We ran rev-vdW-DF2 on the band of the Si-H stretch of SiH bonded to three Si (one mode per cell) at the reacting site after the step SiH2* → SiH* + H* (bridging neighbouring atoms of two dimers in one row (Si and Ge)) on otherwise uncovered (001) face of silicon in its 2×1 reconstruction (2.4 nm² cell) (remark: the product may have lower forms) and found that its mean internuclear distance r of the bonds taking part in the stretch is 1.506 Å.
We ran GGA-PBEsol on the band of the antisymmetric Si-O stretch of O bonded to two Si (the 2nd highest in wavenumber of 3 such; one mode per cell) on amorphous SiO2 bearing 2.1 O-bound trimethylsilyl (TMS) groups and 2.1 OH per square nanometer (1.5 nm² cell) (remark: one small patch, and a learned potential made the glass) and found that its mean internuclear distance r of the bonds taking part in the stretch is 1.631 Å.